r²SCAN+rVV10 gives Ca4Nb6O19 (No. 197) a density of 4.35 g/cm³, an energy above competing phases of 135 meV/atom and a cohesive energy of 6.62 eV/atom. DFT-HSE06 gives Sr2O(CN2) (R-3m) a theoretical least direct gap of 5.05 eV. r²SCAN, from the Fermi surface gives NbRu (P4/mmm) a mean plasma frequency of 6.58 eV. phonons at Γ and the response to a field (r²SCAN+rVV10) gives ZrGeTe4 (No. 36) a static permittivity, as AMSET was given it of 16.7 and a polar phonon's effective energy of 15 meV.